Calculated properties

At the PBEsol level, PdBaP [No. 109] shows an energy of formation of -1.0 eV per atom.
According to PBEsol, Hg2TeO4 [No. 13] (remark: doubtful: it includes the strain energy of another functional's geometry) has an energy of formation of -0.4 eV per atom.
According to HSE06, Sc6GeTe5 [No. 12] (remark: doubtful: it includes the strain energy of another functional's geometry) has an energy of formation of -1.3 eV per atom.
According to r2SCAN, Ni2Nd2Mg [No. 127] has an energy of formation of -0.2 eV per atom.